First-principles data

A Ga atom (neighbours O at 1.80, 1.82, 1.85 and 1.89 Å; nearest metal Zn at 2.84 Å; 2.59 Å from the defect) at interstitial H (charge 0; as H on metal; nearest metals Zn at 1.9 Å, In at 2.0 Å, Ga at 2.6 Å, In at 2.9 Å and Zn at 3.0 Å) in a-In–Ga–Zn–O with cation ratio In:Ga:Zn = 3:1:2 was studied in r²SCAN (remark: a learned potential made the glass; the structure isn't a minimum in HSE06; this method's Ga and In couplings were 30 to 70% too small in two measured radicals; the isotropic part lacks core polarization; this form is never the stable one in HSE06), where its isotropic hyperfine parameter for ⁶⁹Ga equals -27.2 MHz, its ⁶⁹Ga principal hyperfine coupling (smallest in magnitude) equals -25.7 MHz, its intermediate-magnitude principal component of the gallium-69 hyperfine interaction equals -27.3 MHz and its largest-magnitude principal value of the ⁶⁹Ga hyperfine tensor equals -28.5 MHz.

Within r2SCAN + a wind-force scattering model, the jump of one host Ru atom into a neighboring Ru vacancy in Ru in P63/mmc (2.64 Å jump with fractional vector 0.33, 0.67, 0.5) (remark: this method missed its lab check; its sign is often wrong in transition metals) is found to have a K (= Z*_w·ρ, j ∥ jump direction, negative along the electron flow) of 158 μΩ cm, a product of resistivity and wind effective charge number, K, current along the c axis (negative if the atom is pushed with the electrons) of 192 μΩ cm and an electron-wind coefficient K, wind effective charge times resistivity, for current perpendicular to c (negative for a force along the electron flow) of 94 μΩ cm.